Calculations on CuP₄(010) [P2₁/c] (4.8 Å film) with DFT-PBEsol yield a work function of 5.0 eV. With N12, we obtain for AuSe₄Y₅(100) [I4/m] (18.1 Å film) a work function of 2.5 eV. Calculations on SSc₃Se₂(100) [Immm] (9.4 Å film) with DFT-HSE06 yield a work function of 2.9 eV. With DFT-r2SCAN, we obtain for the (001) surface of NiAu2 [C2/m] (20.1 Å film) (remark: doubtful) a work function of 4.9 eV. Calculations on Al₃CuRh₂(110) [P4/mmm] (8.3 Å film) with DFT-r2SCAN yield a work function of 4.8 eV. Calculations on CoNiPt₄(110) [P4/mmm] (7.7 Å film) with DFT-HSE06 (remark: doubtful) yield a work function of 5.0 eV. Calculations on the (100) surface of In3AsSb2 [C2/m] (9.1 Å film) with optB88-vdW yield a work function of 4.4 eV. Calculations on Ga₃Ge₂NiSc₃(101̄0) [P6̄2m] (5.7 Å film) with DFT-r2SCAN yield a work function of 3.8 eV. With DFT-HSE06, we obtain for AgAuBaMg₂(100) [I4mm] (6.7 Å film) a work function of 3.2 eV. Calculations on NbPd₂(110) [I4/mmm] (7.1 Å film) with SCAN+rVV10 yield a work function of 4.7 eV. Calculations on PtRh₄(001) [I4/m] (7.6 Å film) with DFT-PBEsol yield a work function of 5.4 eV. With HISS, we obtain for a film with its surfaces parallel to the (100) planes of Ir₂P₂Y (about 8 Å thick (on the ordered crystal's own axes), with Pt for the outermost Ir) a work function of 4.5 eV.